Computed values

TiTaMo (P3m1); r²SCAN; Ti 3d projected DOS at the Fermi level (states/eV per Ti atom): 1.15; Ta 5d projected DOS at the Fermi level (states/eV per Ta atom): 0.87; Mo 4d projected DOS at the Fermi level (states/eV per Mo atom): 0.48
AuRhLa3O (P21/m, #11); r²SCAN; La 5d projected DOS at the Fermi level (states/eV per La atom): 0.68; La 4f projected DOS at the Fermi level (states/eV per La atom): 0.060; Rh 4d projected DOS at the Fermi level (states/eV per Rh atom): 0.10; Au 5d projected DOS at the Fermi level (states/eV per Au atom): 0.033; O 2p projected DOS at the Fermi level (states/eV per O atom): 0.049
Ag3NiTi8 (P4/mmm, #123); r²SCAN; Ti 3d projected DOS at the Fermi level (states/eV per Ti atom): 0.56; Ni 3d projected DOS at the Fermi level (states/eV per Ni atom): 0.47; Ag 4d projected DOS at the Fermi level (states/eV per Ag atom): 0.040
Al3PdCa3Si2 (P-62m, #189); r²SCAN; Ca 3d projected DOS at the Fermi level (states/eV per Ca atom): 0.31; Pd 4d projected DOS at the Fermi level (states/eV per Pd atom): 0.086; Al 3p projected DOS at the Fermi level (states/eV per Al atom): 0.36; Si 3p projected DOS at the Fermi level (states/eV per Si atom): 0.35
Sn2PtRh (Pmc21, #26); r²SCAN; Rh 4d projected DOS at the Fermi level (states/eV per Rh atom): 0.22; Pt 5d projected DOS at the Fermi level (states/eV per Pt atom): 0.13; Sn 5s projected DOS at the Fermi level (states/eV per Sn atom): 0.043; Sn 5p projected DOS at the Fermi level (states/eV per Sn atom): 0.22
Pd2Ni2Ti2ZrAs4 (Pm, #6); r²SCAN; Zr 4d projected DOS at the Fermi level (states/eV per Zr atom): 0.19; Ti 3d projected DOS at the Fermi level (states/eV per Ti atom): 0.36; Ni 3d projected DOS at the Fermi level (states/eV per Ni atom): 0.16; Pd 4d projected DOS at the Fermi level (states/eV per Pd atom): 0.067; As 4s projected DOS at the Fermi level (states/eV per As atom): 0.004; As 4p projected DOS at the Fermi level (states/eV per As atom): 0.062
Pt4CaSr (F-43m, #216); r²SCAN; Sr 4d projected DOS at the Fermi level (states/eV per Sr atom): 0.35; Ca 3d projected DOS at the Fermi level (states/eV per Ca atom): 0.23; Pt 5d projected DOS at the Fermi level (states/eV per Pt atom): 0.60
Mg3Ba (Fm-3m, #225); r²SCAN; Ba 5d projected DOS at the Fermi level (states/eV per Ba atom): 1.32